At the r2SCAN molecular dynamics level, the recoil ejection of Br from the surface of initially bare monoclinic HfO2(-111), then modified (O replaced by 2 Br: 3.1 per nm²) (outermost Br coordinated to 1 Hf of the surface, kicked straight out along the normal, lateral cell area 1.31 nm², 0 K) (remark: not checked against measurements; the fragment may still share charge with the slab where its flight was stopped; from the kinematics of one elastic head-on hit from behind, so not a sputtering threshold) shows a binary-collision lower limit on the He ion energy needed for the threshold recoil of 26.5 eV, a binary-collision lower limit on the Ne ion energy needed for the threshold recoil of 7.49 eV, a binary-collision lower limit on the Ar ion energy needed for the threshold recoil of 5.42 eV, a binary-collision lower limit on the Kr ion energy needed for the threshold recoil of 4.82 eV, a binary-collision lower limit on the Xe ion energy needed for the threshold recoil of 5.12 eV and a lowest primary electron energy able to impart the threshold recoil of 153 keV.
At the r2SCAN molecular dynamics level, the recoil ejection of Si from the surface of Si(111) surface with every top-layer atom capped by a single H (kick along the outward normal to the Si atom, which has 4 Si-Si bonds to the surface and lies 2.26 Å below the highest atom, 1.15 nm² cell at 0 K) (remark: this method missed its lab check on differences between elements' cohesive energies; from the kinematics of one elastic head-on hit from behind, so not a sputtering threshold) shows a binary-collision lower limit on the He ion energy needed for the threshold recoil of 29.6 eV, a binary-collision lower limit on the Ne ion energy needed for the threshold recoil of 13.3 eV, a binary-collision lower limit on the Ar ion energy needed for the threshold recoil of 13.3 eV, a binary-collision lower limit on the Kr ion energy needed for the threshold recoil of 17.2 eV, a binary-collision lower limit on the Xe ion energy needed for the threshold recoil of 22.3 eV and a lowest primary electron energy able to impart the threshold recoil of 145 keV.
At the r2SCAN molecular dynamics level, the recoil ejection of O from the surface of initially clean W(110) surface with O at a coverage of 3.5 × 10¹⁴ cm⁻² (T = 0 K, cell area A = 0.85 nm², outward recoil ⊥ surface, outermost O bound to 3 substrate W atoms) (remark: this method missed its lab check on differences between elements' cohesive energies; from the kinematics of one elastic head-on hit from behind, so not a sputtering threshold) shows a binary-collision lower limit on the He ion energy needed for the threshold recoil of 11.8 eV, a binary-collision lower limit on the Ne ion energy needed for the threshold recoil of 7.69 eV, a binary-collision lower limit on the Ar ion energy needed for the threshold recoil of 9.29 eV, a binary-collision lower limit on the Kr ion energy needed for the threshold recoil of 14.1 eV, a binary-collision lower limit on the Xe ion energy needed for the threshold recoil of 19.6 eV and a lowest primary electron energy able to impart the threshold recoil of 52.6 keV.
According to r2SCAN molecular dynamics, the recoil ejection of O from the surface of bare α-quartz SiO2(0001), closed by siloxane bridges (kick 50° from the outward normal at a random open azimuth to the O atom, which has 2 O-Si bonds to the surface and is outermost, 1.44 nm² cell at 0 K) (remark: not checked against measurements; from the kinematics of one elastic head-on hit from behind, so not a sputtering threshold) has a binary-collision lower limit on the He ion energy needed for the threshold recoil of 18.4 eV, a binary-collision lower limit on the Ne ion energy needed for the threshold recoil of 11.9 eV, a binary-collision lower limit on the Ar ion energy needed for the threshold recoil of 14.4 eV, a binary-collision lower limit on the Kr ion energy needed for the threshold recoil of 21.8 eV, a binary-collision lower limit on the Xe ion energy needed for the threshold recoil of 30.4 eV and a lowest primary electron energy able to impart the threshold recoil of 79.5 keV.
According to r2SCAN molecular dynamics, the recoil ejection of F from the surface of (100) face of Si₀.₅Ge₀.₅, 2×1 reconstructed and covered with one hydrogen per dimer atom, after gaining 4.9 HF units per square nanometer (outermost F coordinated to 1 Si of the surface, kicked straight out along the normal, lateral cell area 1.22 nm², 0 K) (remark: not checked against measurements; from the kinematics of one elastic head-on hit from behind, so not a sputtering threshold) has a binary-collision lower limit on the He ion energy needed for the threshold recoil of 13.4 eV, a binary-collision lower limit on the Ne ion energy needed for the threshold recoil of 7.72 eV, a binary-collision lower limit on the Ar ion energy needed for the threshold recoil of 8.83 eV, a binary-collision lower limit on the Kr ion energy needed for the threshold recoil of 12.8 eV, a binary-collision lower limit on the Xe ion energy needed for the threshold recoil of 17.5 eV and a lowest primary electron energy able to impart the threshold recoil of 62.9 keV.